Compound; Space group; System; Functional; Result
ZnHg3SeTe3; Pmm2, #25; (001) biaxial strain, ε = +2.4%; PBEsol; lowest zone-centre optic mode frequency (negative when imaginary) 21.86 1/cm
KLiO (potassium lithium oxide); F-43m, #216; -; MACE-MPA-0+D3(BJ) (machine-learned potential); lowest zone-centre optic mode frequency (negative when imaginary) 203.7 1/cm
Ti4ZnInC2; P-6m2; -; PBEsol; "lowest zone-centre optic mode frequency (negative when imaginary) 71.78 1/cm; phonon-limited basal-plane resistivity at 300 K 19.88 uOhm cm; c-axis electron-phonon resistivity at 300 K 153.5 uOhm cm; electron-phonon coupling constant λ 0.467; conduction-electron mean free path at 300 K 6.690 nm"
ordered Cd0.25Zn0.75Se; Pmm2, #25; -; r2SCAN; "lowest zone-centre optic mode frequency (negative when imaginary) 46.75 1/cm; orientation-averaged phonon thermal conductivity at 300 K 7.819 W m-1 K-1; lattice thermal conductivity (κ_xx + κ_yy + κ_zz)/3 at 300 K with one isotope per element 8.053 W m-1 K-1"